| Formula | Symmetry | measured | Functional | Result |
|---|---|---|---|---|
| CuLi3O2 | #166 | - | r²SCAN | net magnetization 0.0 Bohr magnetons per atom |
| NaZnMoO5H | #19 | - | r²SCAN+rVV10 | net magnetization 0.0 Bohr magnetons per atom |
| NaHg | Fd-3m | - | r²SCAN | net magnetization 0.0 Bohr magnetons per atom |
| CuSmO3 | #167 | - | derived from VASP (r²SCAN) and from harmonic phonons (PBEsol) | harmonic volumetric specific heat at 298 K calculated with PBEsol 3.09 MJ/(m³·K) |
| Pb2TlLa | #123 | - | isotropic Eliashberg theory in r²SCAN | isotropic Eliashberg T_c 0.1 K |
| NaH2Se(SeH) | P21 | - | r²SCAN | calculated smallest direct band-gap energy E_g,dir 2.80 eV |
| PtNa2K2H6 | #166 | - | r²SCAN | V/N 21 Å³ per atom |
| Ho3BiO3 | C2/m | - | r²SCAN | shear modulus G 49 GPa; tensile modulus 129 GPa |
| potassium trisulfide | #36 | density = 2.146 g/cm³ (X-ray density) | r²SCAN+rVV10 | D_calc 2.20 g/cm^3; energy relative to competing phases -34 meV/atom; atomization energy per atom 3.19 eV per atom |
| ZrMgSe2 | #194 | - | r²SCAN | V/N 20 Å³ per atom |
| InRh3Tb2 | #164 | - | a learned potential, quasi-harmonic to first order, on a structure that the potential relaxed and DFT didn't | α_c (300 K, MLIP) 6.7 10⁻⁶/K |
| potassium alanate | #40 | - | r²SCAN | net magnetization 0.0 Bohr magnetons per atom |
| InTi2B2 | #187 | - | r²SCAN | V/N 13 Å³ per atom |
| AlAuSe2 | #122 | - | r²SCAN | D_calc 6.55 g/cm^3; energy relative to competing phases 119 meV/atom; atomization energy per atom 3.58 eV per atom |
| SnRu3La2 | #166 | - | PBEsol | V/N 20 Å³ per atom |
| Na2LiScH6 | R3 | - | r²SCAN | V/N 12 Å³ per atom |
| PaAs2 | #129 | - | PBEsol | PBEsol (∂P/∂T)_V at room temperature 3.24 MPa/K; absolute value of the mean linear thermal expansion coefficient at room temperature (PBEsol) 9.3 10⁻⁶/K |
| BaSrTi2O6 | R3m | Ba0.5Sr0.5TiO3 (alloy, Pm-3m): optical gap = 3.96 eV (film) | evGW0 | calculated band gap 4.4 eV |
| RbCl3 | #194 | - | HSE06 | calculated band gap 3.0 eV |
| hydrogen fluoride | #36 | density = 1.749 g/cm³ (solid, 82 K) | r²SCAN | D_calc 1.90 g/cm^3; energy relative to competing phases -557 meV/atom; atomization energy per atom 3.25 eV per atom |
| LiZn2Cl5 | P21 | - | r²SCAN+rVV10 | lowest Γ-point optical vibrational wavenumber 46 cm^-1; maximum zone-center phonon frequency with LO-TO splitting 440 cm^-1 |
| BiZnHoO | #129 | - | r²SCAN | D_calc 9.43 g/cm^3; energy relative to competing phases 118 meV/atom |
| MgNaAs | #129 | - | HSE06 | calculated band gap 1.8 eV |
| double perovskite barium ytterbium niobate | - | - | r²SCAN | D_calc 7.13 g/cm^3; energy relative to competing phases -76 meV/atom; atomization energy per atom 6.26 eV per atom |